Computed values

- In3GaAs2Sb2 (space group No. 25): r2SCAN meta-GGA cell parameter a 4.386 Å, cell length b 8.829 Å, length of lattice vector c 6.243 Å